| crystal | symmetry | system | theory | formation energy per atom [eV per atom] |
|---|---|---|---|---|
| ordered Sn0.5Ge0.25Si0.25 | R3m | - | PET-MAD-S 1.6+D3(BJ) (machine-learned potential) | 0.08 |
| Sn3Ge4SiC2 | Cm | - | MACE-MPA-0 (machine-learned potential) | 0.43 |
| Sn3TiS4Te2Se2 | Cm | - | PBEsol | -0.50 |
| Sn2ZrS6 | - | ultrathin sheet | MACE-MPA-0+D3(BJ) (machine-learned potential) | -0.78 |